DFT results

At the r2SCAN meta-GGA level, Pd<sub>2</sub>Ni<sub>2</sub>Ti<sub>2</sub>ZrAs<sub>4</sub> (#6) shows a states at the Fermi level per eV per atom of its element (Zr 4d) of 0.16, a states at the Fermi level per eV per atom of its element (Ti 3d) of 0.33, a states at the Fermi level per eV per atom of its element (Ni 3d) of 0.15, a states at the Fermi level per eV per atom of its element (Pd 4d) of 0.073, a states at the Fermi level per eV per atom of its element (As 4s) of 0.003 and a states at the Fermi level per eV per atom of its element (As 4p) of 0.063.

At the r2SCAN meta-GGA level, In<sub>4</sub>Ni<sub>2</sub>Er<sub>5</sub> (#55) shows a mean Bader charge (Er) of 1.38 e, a mean Bader charge (Ni) of -1.35 e and a mean Bader charge (In) of -1.04 e.

According to r2SCAN meta-GGA, AuY<sub>3</sub>C (#62) has a volume of 22.6 Å³ per atom.

According to r2SCAN meta-GGA, AlGd<sub>3</sub>S<sub>6</sub> (#36) has a Curie Weiss temperature of -6.2 K.

At the r2SCAN meta-GGA level, CaGe<sub>3</sub>Se<sub>4</sub> (#6) shows a hole mass (at 9° from a) of 0.17 m_e, a hole mass (along b) of 0.40 m_e and a hole mass (at 9° from the normal to the ab plane) of 0.42 m_e.

At the r²SCAN+U level, VBiSbO<sub>6</sub> (#15) shows a mean spins with what they induce (V) of 1 μB.

According to r2SCAN meta-GGA, Al<sub>4</sub>TiZr (#216) has a field gradient Vzz (Zr) of 0.00 ×10²¹ V/m², a field gradient Vzz (Ti) of 0.00 ×10²¹ V/m², a field gradient Vzz (Al) of 0.41 ×10²¹ V/m², a field gradient's asymmetry (Al) of 0.00, a quadrupole coupling size (Al) of 1.47 MHz and a highest NQR line (Al) of 0.440 MHz.

At the r2SCAN meta-GGA level, YO2 (P-1) shows an elastic constant (C44) of 75.5 GPa, an elastic constant (C55) of 69.5 GPa, an elastic constant (C66) of 35.1 GPa, an elastic constant (C14) of -5.8 GPa, an elastic constant (C15) of 4.9 GPa and an elastic constant (C16) of 15.1 GPa.

At the r2SCAN meta-GGA level, RbTmP4O12 (P21/c) shows an energy of formation of -2.68 eV per atom.

According to r2SCAN meta-GGA, Pt3Si2 (Cmcm) has an energy of formation of -0.67 eV per atom.

According to r2SCAN meta-GGA, TaTiSi<sub>2</sub>As<sub>2</sub> (#99) has a volume of 15.9 Å³ per atom.

According to r²SCAN shifted to the HSE06 gap+SOC, GaInPbF<sub>6</sub> (#149) has a refractive index at 589 nm (across c) of 1.77 and a refractive index at 589 nm (along c) of 1.74.